DFT results

Al2 Cd1 Se1 Te3 (space group P1, #1) was studied in PET-OMat-S (machine-learned potential), where its E_f equals -0.6 eV/atom.
Within DFT-HSE06, CaCu2Zn2 (space group I4/mmm) is found to have an E_f of -0.1 eV/atom.
Within DFT-HSE06, Ba1 Li2 P1 Sb1 (space group I4mm, #107) (remark: doubtful: it includes the strain energy of another functional's geometry) is found to have an E_f of -0.9 eV/atom.
HfPtS2Se2 (space group P3m1) was studied in MS2 (remark: doubtful: it includes the strain energy of another functional's geometry), where its E_f equals -0.9 eV/atom.
Within PET-OMat-S (machine-learned potential), Cr3 Fe3 Ir2 N2 (space group Fmmm, #69) is found to have an E_f of -0.2 eV/atom.
Co2 Ir3 Rh1 Ta2 (space group Fmmm, #69) was studied in AM05 (remark: doubtful: it includes the strain energy of another functional's geometry), where its E_f equals -0.5 eV/atom.
Within DFT-PBEsol, Bi1 Na1 Sr1 (space group F-43m, #216) is found to have an E_f of -0.7 eV/atom.
Be1 Hg3 Se1 Te3 (space group R3m, #160) was studied in DFT-HSE06, where its E_f equals -0.3 eV/atom.
Within MACE-MPA-0 (machine-learned potential), InAlS2 (space group C2/c) is found to have an E_f of -0.8 eV/atom.
Within DFT-HSE06, Cl5 Li1 Sn2 (space group P1, #1) is found to have an E_f of -1.2 eV/atom.
Within TM, Nb1 S3 V2 (space group R32, #155) is found to have an E_f of -1.0 eV/atom.
Within DFT-PBEsol, chalcopyrite beryllium silicon nitride is found to have an E_f of -1.3 eV/atom.
Ge2 Si4 Ti3 (space group C222, #21) was studied in OFR2 (remark: doubtful: it includes the strain energy of another functional's geometry), where its E_f equals -0.5 eV/atom.
Within DFT-HSE06, C3 Sc8 Si3 (space group C2, #5) is found to have an E_f of -0.6 eV/atom.
Within DFT-r2SCAN, C1 In1 Ti2 Zr1 (space group P4/mmm, #123) is found to have an E_f of -0.7 eV/atom.
I4 Nb1 Zn1 (space group C2/m, #12) was studied in rVV10, where its E_f equals -0.7 eV/atom.